crystal  system  theory  mean length of the stretching bonds [Å]  Cartesian force constant between the bond's two atoms (along the bond) [eV/Å²]  hydrogen-bond length from H to O [Å]
α-cristobalite SiO2(101) with 4.9 single silanols per nm²  band of the O-H stretch of weakly hydrogen-bonded OH bonded to Si (one mode per cell) at the reacting site before the step O-Ru(C5H5)* + H2O + H2O → O-Ru(OH)* + CpH + H2O (earlier: RuCp2 binds at O-H and loses Cp as CpH), 1.6 nm² cell  r2SCAN+rVV10  0.969  46.7  2.30